r²SCAN on HSE06 geometries predicts that a complex of H in an interstitial position and O incorporated on the N sublattice in hexagonal boron nitride (at the measured lattice, charge +1, spin 1/2, about Cs symmetry, nucleus: O with 3 B at 1.47 to 1.55 Å, part of the defect, 2.21 Å from the atom with the most spin) has a nuclear quadrupole coupling constant of ¹⁷O of 5.29 MHz and a spin-up minus spin-down electron count in the atom's Voronoi cell of 0.038 electrons.

HSE06 on r²SCAN geometries predicts that an In atom (bonded to 5 O; 3.96 Å from the defect) at an O vacancy (charge 0; the missing O was bonded to 3 In and 1 Zn; nearest metals In at 2.1 Å, Zn at 2.1 Å, In at 2.1 Å, In at 2.4 Å and In at 3.8 Å) in amorphous In-Zn oxide (In:Zn = 5:1) (remark: such values missed their lab check, which had only other elements; a learned potential made the glass; it may ionize in a larger cell) has an indium-115 quadrupolar coupling C_Q of -217 MHz.

r²SCAN on r²SCAN+rVV10 geometries predicts that a P atom (bonded to 3 H, and to Si of the surface) of intact adsorbed PH3 on buckled-dimer Si0.5Ge0.5(100)p(2×2) surface without adsorbates (coverage 0.82 per nm²) (remark: one random arrangement of the alloy) has a Bader charge on P in the ground state of 1.29 e, a net Bader charge of the core-ionized phosphorus atom, core-hole charge included of 0.02 e and a Bader electrons gained by the adsorbate upon core-hole creation (overestimates the charge transfer) of 0.49.

LAK with a full core hole on r²SCAN geometries predicts that an O atom (neighbours Ga at 1.85 Å (which has 4 O), Zn at 2.06 Å (4 O), In at 2.08 Å (5 O)) in In-Ga-Zn oxide (amorphous, 3:1:2 metal atomic ratio) (defect-free, quenched sample 6, 1 eV broadening, energy scale calibrated to ZnO's measured peak) (remark: not checked against measurements; a learned potential made the glass) has an O K-edge XAS peak cross-section (1st of 2 peaks) of 1.10 Mb and a σ_peak (O K-edge, 2nd of 2 peaks) of 0.47 Mb.

r²SCAN+rVV10 gives the reaction W-O + H2 → W-H + H-O of one molecule with one W-O bond in non-crystalline WO3 (at one 2.02 Å bond picked as typical, with the attacked W bonded to 5 O, and the leaving O to 2 W at an angle of 170° to the bond, in the product) (remark: a learned potential made the glass; other bonds change too; its cells are open ones, with large voids; reducing the cations instead may be far more favourable; the attacked bond doesn't fully break) a Bader atomic charge Q of the attacked tungsten centre of 2.82 e, a Bader charge on the leaving O atom of -1.18 e, a q_Bader(attacking H of the molecule) of -0.32 e and a partial charge (Bader) on the transferred H of 0.66 e.

rev-vdW-DF2 gives N diffusion into the stepped Rh(211) surface (the most weakly bound atom of an adsorbed layer of 9.9 N atoms/nm² (7 per cell), with the others left on the surface, from its most stable site up to 2.15 Å deep to that 2.15 to 4.3 Å deep) (remark: not checked against measurements; a whole plane shifted sideways, so it may depend on the slab's size) an Ea (overall, without ZPE) of 1.50 eV, a ZPE correction to the activation energy of -0.02 eV and an attempt frequency ν0 (T = 300 °C) of 7.4e+12 s⁻¹.

HSE06 gives C incorporated on the O sublattice in α-alumina in No. 167 (net spin 0 μB at charge +2 and 1 μB at charge +1) (remark: it has rearranged away from the named sites; one charge is never the lowest (negative U)) a mass-weighted displacement ΔQ between charge states +2 and +1 of 3.46 amu^½ Å and a max. atomic displacement, +2/+1 of 0.56 angstrom.

HSE06 on r²SCAN geometries gives an O atom (bonded to 2 In and 1 Zn; 3.25 Å from the defect) at interstitial H (charge -1; as a hydroxyl; nearest metals Zn at 2.4 Å, Zn at 2.4 Å, Ga at 2.8 Å, In at 2.9 Å and Ga at 3.0 Å) in In-Ga-Zn oxide (amorphous, 2:1:1 metal atomic ratio) (remark: such values missed their lab check; a learned potential made the glass; it may ionize in a larger cell; metals trap two of the electrons, and in HSE06 such forms are almost never as stable as charge +1) a C_Q(¹⁷O) of 5.15 MHz.

r²SCAN+rVV10 predicts that an m-Hf0.5Zr0.5O2 (-111) slab in vacuum (P21/c, 6 cation layers) (Hf and Zr in alternate planes, bare, doped with 1 Ba for Hf and 1 O vacancy per 44 Å² cell, dopants in the outermost cation layer) (remark: not checked against measurements) has a solution energy per Ba from rock-salt (B1) BaO, precipitating monoclinic HfO2 of -1.121 eV per Ba and a doping-induced change in the vacuum level difference (dopant-side surface minus opposite surface) of -1.83 eV.

optB88-vdW on rev-vdW-DF2 geometries gives an ordered monolayer of the carboxylic acid C12H24O2 (R-COOH → RCOO* + H*, R = undecyl, H* on a surface anion) on unfunctionalized GaN(10-10) (2.43 molecules per nm², 2 per cell) (remark: this kind of calculation missed its lab check; such changes were mostly too negative) a work function shift ΔΦ on coating (vacuum-level step, excluding band bending) of -1.05 eV.

r²SCAN+rVV10 predicts that a BaTiO3–CaTiO3 perovskite superlattice with (001) orientation (1 and 1 cation planes in turn, stress-free, space group Pmm2, pseudocubic axes a ≤ b) (remark: this method missed its lab check; the cell is polar, so this may be a frozen ferroelectric's response) has a soft-mode frequency along the a axis of 121 cm^-1, a soft TO mode frequency for E ∥ b of 170 cm^-1, a soft-mode frequency along the c axis of 128 cm^-1, a relative contribution of the soft mode to the lattice dielectric constant along a of 0.27, a ratio of the soft-mode dielectric strength to the ionic permittivity along b of 0.52 and a soft-mode share of the c-axis lattice permittivity of 0.79.

HSE06 predicts that a complex of La incorporated on the Hf sublattice and C incorporated on the O sublattice in baddeleyite-type hafnium oxide (in its lowest form at each charge) (remark: the supercell may bias an open shell's anisotropy; not checked against measurements) has a lowest principal value of the force dipole tensor at defect charge q = 0 (positive when it dilates the crystal) of 17.7 eV, an intermediate principal elastic dipole component, charge 0 (sign convention: positive = expansive) of 24.7 eV and a maximum eigenvalue of the elastic dipole tensor Pij for q = 0 (positive = expansive) of 33.0 eV.

r²SCAN on HSE06 geometries gives a vacant Si site in hafnium silicate in No. 141 (charge +2, spin 2, about Cs symmetry, nucleus: O with 2 Hf at 2.08 to 2.13 Å and 1 O at 2.20 Å, with the most spin) (remark: a lower, rearranged state exists; the state is in doubt) a nuclear quadrupole coupling constant of ¹⁷O of -14.4 MHz and a spin-up minus spin-down electron count in the atom's Voronoi cell of 0.846 electrons.

transition-state theory on HSE06-D3(BJ)//r²SCAN+rVV10 gives the reaction O-SiH2I* + H2O2 → O-SiHI(OH)* + H2O (oxidant's insertion; following O-H* + SiH2I2 → O-SiH2I* + HI; the grafted Si is bonded to one O of the surface) on (101) surface of α-cristobalite SiO2 with 4.9 Q³ silanols per nm² (1.63 nm² cell) (remark: not checked against measurements; a lower path may exist; other bonds change too) a log10(k/s⁻¹) from the adsorbed state at 300 °C of 3.6 and a log10(k/s⁻¹) from the adsorbed state at 400 °C of 4.8.

r²SCAN+rVV10//rev-vdW-DF2 predicts that gaseous GaC9H21S3 in the saturated vapor over solid Ga2(C3H7S)6 (C3H7S has SMILES CC(C)[S-]) (molecular crystal, space group P-1, 1 formula unit per primitive cell, hypothetical packing copied from the Al analogue, an ordered model of a disordered crystal) (remark: the same calculation in rev-vdW-DF2 missed its lab check on differences between like compounds; melting and decomposition are ignored) has a molar fraction at a saturation vapour pressure of 1 Torr of 0.71.

r²SCAN with HSE06 band edges gives Cr incorporated on the Al sublattice in ordered Ga0.875Al0.125As in No. 216 (an ordered alloy) (remark: this method missed its lab check on levels) a ZPL for capture of a valence-band hole (initial charge state -1) of 0.88 eV, a Franck–Condon shift for hole capture at charge -1 of 0.10 eV and a full width at half maximum of the emission band at 300 K for hole capture at charge -1 of 0.17 eV.

DD-r²SCAN gives N incorporated on the O sublattice in bixbyite scandium oxide (net spin 1 μB at charge +4 and 2 μB at charge +3, in a metastable form at charge +3) (remark: it has rearranged away from the named sites; one charge is never the lowest (negative U); such values missed their lab check) a vertical emission energy for radiative electron capture at charge state +4 of 1.68 eV, an E_abs for electron photoemission to the conduction band from q = +3 (vertical) of 4.07 eV, a vertical emission energy for radiative capture of a hole by the defect in charge state +3 of 2.64 eV and an E_opt (vertical), hole photoionization to the valence band from charge +4 of 5.03 eV.

r²SCAN ΔSCF on r²SCAN+rVV10 geometries gives a B atom (bonded to 3 Cl, and to F of the surface) of intact adsorbed BCl3 on (0001)-oriented AlN with three-quarters of a monolayer of fluorine atoms, referenced to the topmost aluminum layer (coverage 1.00 per nm²) (remark: its lab check passed, but had no case like this; the slab has an unscreened polarization field; the slab's own field lowers the top's lines by roughly 0.55 eV against the substrate's; a bond of the surface opens) a B 1s core-level binding energy (CLBE, from the surface's pre-adsorption vacuum level, aligned to one measured peak) of 200.46 eV.

HSE06 gives nitrogen substituting for oxygen together with added hydrogen near the amorphous Al2O3/amorphous InGaZn4O7 interface (0.3 Å into the amorphous Al2O3 from interface 1) (remark: one site in one model; this method missed its lab check) an isotropic 14N hyperfine splitting constant of the atom bearing the most spin density, in the +3 charge state of 34.3 MHz.

rev-vdW-DF2//r²SCAN+rVV10 gives the etch step *In + *AsH2 + HF(g) → *In-F + AsH3(g) (HF turning AsH2 into AsH3, with its F going to In; once the site has reacted with 2 HF) on (110) face of In0.5Ga0.5As with no preadsorbed species (1.46 nm² cell) (remark: not checked against measurements; a higher saddle may lie on the way; the alloy is an ordered stand-in; the barrier may be largely the molecule's release from another site; the saddle covers only a later part of the step) a forward barrier from the adsorbed state of 0.46 eV, a transition-state energy minus the sum of the isolated reactant energies of -0.02 eV and a maximum energy increase from any state to any later state along the reaction path, counting desorption of 0.80 eV.

r²SCAN on r²SCAN+rVV10 geometries gives 2H-WSe2 (P63/mmc) with Br on 1.56% of the Se sites (5.0×10²⁰ cm⁻³) (bulk layered crystal, periodic array of neutral dopants, at the undoped r2SCAN+rVV10 lattice, no spin-orbit coupling) (remark: not checked against measurements) a shift with doping of the lowest-lying state of the split conduction band minimum (CBM) of -0.088 eV, a lowest-sublevel spectral weight of the split conduction band minimum (CBM) of 62 %, a dopant-induced shift of the second-lowest CBM sublevel of -0.027 eV and a spectral weight (split conduction band edge, 2nd-lowest level) of 30 %.

r²SCAN + one-dimensional multiphonon theory with HSE06 coupling gives a complex of interstitial O and H in an interstitial position in beta-gallium oxide (net spin 1 μB at charge 0 and 0 μB at charge -1, in a metastable form at charge -1) (remark: one charge is never the lowest (negative U); the carrier changes its orbital on the way; the host also self-traps holes; from an extrapolated curve; other routes probably dominate; near or past the s-wave limit, so it only shows fast capture; such values missed their lab check badly, and real capture can be far faster) a hole-capture cross section of the -1 charge state at 300 K, direct multiphonon process of 3.1e-14 cm².

LDA on r²SCAN+rVV10 geometries predicts that a parallel-plate capacitor of wurtzite-type AlN(0001) with both Pt(111) plates grounded (8 cation planes thick, fcc Pt strained to fit the film, abrupt single-domain model, with 2/3 N added for each outermost cation at its top interface, polarized toward the top interface) (remark: not checked against measurements; an electrode reconstructed) has an internal electric field along the film normal (positive along the polarization) of -1.3 MV/cm.

rev-vdW-DF2 predicts that H2 adsorbed on Ir(111) precovered with 2.5 (Cp) per nm² (1.61 nm² cell) has an internal H-H bond length of the adsorbate of 0.76 angstrom.